Computed values

With DD-PBE0 on HSE06 geometries, we obtain for the Liᵢ-N(O) associate in ZnO (charge +1, spin 1/2, about Cs symmetry, nucleus: O with 4 Zn at 1.93 to 2.00 Å, 3.14 Å from the atom with the most spin) an isotropic ¹⁷O hyperfine constant A_iso of -11.5 MHz, a ¹⁷O anisotropic HFCC A_aniso (A∥ = A_iso + 2A_aniso) of -6.70 MHz, a C_Q(¹⁷O) of 0.35 MHz and a net spin within the atom's Voronoi cell of 0.037 electrons. Calculations on Crᵢ in rhombohedral BaTiO₃ with HSE06 (remark: a lower state may be missing; less sure for a partly filled d or f shell; the host's gap is unsure; this method missed its lab check) yield a charge-state transition level (+2/0) referenced to the VBM of 3.70 eV and a charge-state transition level (+2/0) under the CBM of 0.46 eV.